Computed values

PBEsol run on Mo6ZnSi in Pm-3, No. 200 finished: Poisson's ratio (Voigt–Reuss–Hill average) = 0.279, v_L (polycrystal) = 6.734 km/s, aggregate shear-wave velocity V_S = 3.731 km/s, θ_D from elastic constants = 507.3 K
SevenNet-0 (machine-learned potential) run on Cd4In6O12Te in I-43m finished: Poisson's ratio (Voigt–Reuss–Hill average) = 0.400, v_L (polycrystal) = 4.226 km/s, aggregate shear-wave velocity V_S = 1.728 km/s, θ_D from elastic constants = 211.3 K
PBEsol run on MnSnF6 in Fm-3m, No. 225 (remark: not the ground state) finished: Poisson's ratio (Voigt–Reuss–Hill average) = 0.339, v_L (polycrystal) = 5.704 km/s, aggregate shear-wave velocity V_S = 2.817 km/s, θ_D from elastic constants = 368.2 K
PBEsol run on TaWNbRu in F-43m finished: Poisson's ratio (Voigt–Reuss–Hill average) = 0.302, v_L (polycrystal) = 5.391 km/s, aggregate shear-wave velocity V_S = 2.870 km/s, θ_D from elastic constants = 380.1 K
PET-OMAD-S (machine-learned potential) run on NbIr3 in R-3m, No. 166 finished: Poisson's ratio (Voigt–Reuss–Hill average) = 0.240, v_L (polycrystal) = 5.428 km/s, aggregate shear-wave velocity V_S = 3.174 km/s, θ_D from elastic constants = 428.4 K
PBEsol run on WNbCSi in Pmm2, No. 25 finished: Poisson's ratio (Voigt–Reuss–Hill average) = 0.330, v_L (polycrystal) = 6.066 km/s, aggregate shear-wave velocity V_S = 3.058 km/s, θ_D from elastic constants = 430.0 K
PBEsol run on HfCu in Pmma finished: Poisson's ratio (Voigt–Reuss–Hill average) = 0.406, v_L (polycrystal) = 3.766 km/s, aggregate shear-wave velocity V_S = 1.499 km/s, θ_D from elastic constants = 199.5 K
PET-MAD-S 1.6 (machine-learned potential) run on SbGa3N2As2 in P3m1, No. 156 finished: Poisson's ratio (Voigt–Reuss–Hill average) = 0.310, v_L (polycrystal) = 3.809 km/s, aggregate shear-wave velocity V_S = 1.997 km/s, θ_D from elastic constants = 252.9 K
PBEsol run on TaRuPtNi in Pmmm, No. 47 finished: Poisson's ratio (Voigt–Reuss–Hill average) = 0.285, v_L (polycrystal) = 5.434 km/s, aggregate shear-wave velocity V_S = 2.980 km/s, θ_D from elastic constants = 411.7 K
PBEsol run on Cr3Si-type Nb3Rh finished: Poisson's ratio (Voigt–Reuss–Hill average) = 0.315, v_L (polycrystal) = 6.007 km/s, aggregate shear-wave velocity V_S = 3.121 km/s, θ_D from elastic constants = 407.3 K
PBEsol run on changchengite (IrBiS) finished: Poisson's ratio (Voigt–Reuss–Hill average) = 0.272, v_L (polycrystal) = 4.494 km/s, aggregate shear-wave velocity V_S = 2.516 km/s, θ_D from elastic constants = 311.0 K
PBEsol run on TiAuZnGa in Pmmm, No. 47 finished: Poisson's ratio (Voigt–Reuss–Hill average) = 0.313, v_L (polycrystal) = 4.539 km/s, aggregate shear-wave velocity V_S = 2.369 km/s, θ_D from elastic constants = 317.6 K
PBEsol run on MgCd3O4 in P-43m, No. 215 finished: Poisson's ratio (Voigt–Reuss–Hill average) = 0.405, v_L (polycrystal) = 4.866 km/s, aggregate shear-wave velocity V_S = 1.948 km/s, θ_D from elastic constants = 265.9 K
PBEsol run on double perovskite Ba2ZnMoO6 finished: Poisson's ratio (Voigt–Reuss–Hill average) = 0.306, v_L (polycrystal) = 5.799 km/s, aggregate shear-wave velocity V_S = 3.067 km/s, θ_D from elastic constants = 432.8 K
HSE06 run on MgScPtRh in F-43m, No. 216 finished: Poisson's ratio (Voigt–Reuss–Hill average) = 0.363
PET-OMat-S+D3(BJ) (machine-learned potential) run on BeMg3S4 in P-43m, No. 215 finished: Poisson's ratio (Voigt–Reuss–Hill average) = 0.334, v_L (polycrystal) = 6.801 km/s, aggregate shear-wave velocity V_S = 3.399 km/s, θ_D from elastic constants = 418.8 K
HSE06 run on La3GaO in Pm-3m, No. 221 finished: Poisson's ratio (Voigt–Reuss–Hill average) = 0.256, v_L (polycrystal) = 4.401 km/s, aggregate shear-wave velocity V_S = 2.519 km/s, θ_D from elastic constants = 284.8 K
PBEsol run on K2NbRuO6 in Fm-3m, No. 225 finished: Poisson's ratio (Voigt–Reuss–Hill average) = 0.246, v_L (polycrystal) = 8.284 km/s, aggregate shear-wave velocity V_S = 4.809 km/s, θ_D from elastic constants = 693.8 K
PBEsol run on TaAsO5 in P4/n finished: Poisson's ratio (Voigt–Reuss–Hill average) = 0.154, v_L (polycrystal) = 4.905 km/s, aggregate shear-wave velocity V_S = 3.136 km/s, θ_D from elastic constants = 442.8 K
HSE06 run on Ti3TaN in Pm-3m, No. 221 finished: Poisson's ratio (Voigt–Reuss–Hill average) = 0.273, v_L (polycrystal) = 6.523 km/s, aggregate shear-wave velocity V_S = 3.644 km/s, θ_D from elastic constants = 497.2 K
PBEsol run on TaRh2Zn in Pmmm finished: Poisson's ratio (Voigt–Reuss–Hill average) = 0.332, v_L (polycrystal) = 5.122 km/s, aggregate shear-wave velocity V_S = 2.567 km/s, θ_D from elastic constants = 352.6 K
PBEsol run on V3W5 in Im-3m, No. 229 finished: Poisson's ratio (Voigt–Reuss–Hill average) = 0.319, v_L (polycrystal) = 5.347 km/s, aggregate shear-wave velocity V_S = 2.758 km/s, θ_D from elastic constants = 376.2 K
PBEsol run on NbWV4 in F-43m, No. 216 finished: Poisson's ratio (Voigt–Reuss–Hill average) = 0.336, v_L (polycrystal) = 6.015 km/s, aggregate shear-wave velocity V_S = 2.992 km/s, θ_D from elastic constants = 412.1 K
r2SCAN run on Ti6InPb in Pm-3, No. 200 finished: Poisson's ratio (Voigt–Reuss–Hill average) = 0.327, v_L (polycrystal) = 5.039 km/s, aggregate shear-wave velocity V_S = 2.557 km/s, θ_D from elastic constants = 324.4 K
PBEsol run on NbTaWMo in Pmmm, No. 47 finished: Poisson's ratio (Voigt–Reuss–Hill average) = 0.346, v_L (polycrystal) = 5.079 km/s, aggregate shear-wave velocity V_S = 2.463 km/s, θ_D from elastic constants = 324.4 K
PBEsol run on TaW3 in Immm, No. 71 finished: Poisson's ratio (Voigt–Reuss–Hill average) = 0.304, v_L (polycrystal) = 4.992 km/s, aggregate shear-wave velocity V_S = 2.651 km/s, θ_D from elastic constants = 349.4 K
PBEsol run on BiRhF6 in R-3 (remark: doubtful) finished: Poisson's ratio (Voigt–Reuss–Hill average) = 0.192
HSE06 run on TaCoSi in F-43m, No. 216 finished: Poisson's ratio (Voigt–Reuss–Hill average) = 0.258, v_L (polycrystal) = 6.245 km/s, aggregate shear-wave velocity V_S = 3.565 km/s, θ_D from elastic constants = 484.6 K
PBEsol run on La2YSc in Pmmm (remark: doubtful: it relaxed to a cell whose proportions differ from the given one's by over 8%) finished: Poisson's ratio (Voigt–Reuss–Hill average) = 0.249, v_L (polycrystal) = 3.454 km/s, aggregate shear-wave velocity V_S = 1.996 km/s, θ_D from elastic constants = 210.8 K
SG4 run on SrPd7 in Fm-3m, No. 225 finished: Poisson's ratio (Voigt–Reuss–Hill average) = 0.356, v_L (polycrystal) = 4.410 km/s, aggregate shear-wave velocity V_S = 2.085 km/s, θ_D from elastic constants = 277.5 K
PBEsol run on Mg5NbO6 in C2/m, No. 12 finished: Poisson's ratio (Voigt–Reuss–Hill average) = 0.271, v_L (polycrystal) = 7.884 km/s, aggregate shear-wave velocity V_S = 4.418 km/s, θ_D from elastic constants = 684.4 K
PBEsol run on PtCuAl2 in Cm, No. 8 finished: Poisson's ratio (Voigt–Reuss–Hill average) = 0.372, v_L (polycrystal) = 4.724 km/s, aggregate shear-wave velocity V_S = 2.130 km/s, θ_D from elastic constants = 297.6 K